crystal; symmetry; case; theory; remark; result
monoclinic CoNiGeSi; P2_1/m; (010)-oriented surface, t_film = 8.1 Å; DFT-PBE; doubtful: it includes the strain energy of another functional's geometry; surface energy 1.95 J/m²
TaP; P-6m2; -; WC; -; density of states N(E) averaged over approximately EF ± 0.2 eV 0.147 states/eV per atom
ZnTe; -; (10-10) film, about 11 Å thick; DFT-PBEsol; -; electron affinity 3.47 eV
orthorhombic Si2CGe; Pmm2; Ga-on-Si substitution (next to 2 Ge and 2 Si), 1 out of 16; GFN1-xTB (tight binding); -; density of states N(E) averaged over approximately EF ± 0.4 eV 0.239 states/eV per atom
Sc3GaO6; R3; -; DFT-PBEsol; -; "frequency of the highest optical mode at Γ in the computed cell 641.9 cm-1; Sc2O3–Ga2O3 mixing energy (R-3c endmembers as reference) 24.25 meV/atom"
Al2SeS; -; neutral Se vacancy defect in a sheet, calculated in a cell of 36 atoms; revPBE+D3(BJ); doubtful; IP 5.50 eV
MgZn4O5; Cm; neutral Zn vacancy (site 3 of 4), 30-atom cell, from the pure elements; DFT-PBEsol; -; formation enthalpy 5.72 eV
Sr2PbO4-type Cd2SnO4; -; -; DFT-PBE; -; theoretical lowest direct bandgap 0.558 eV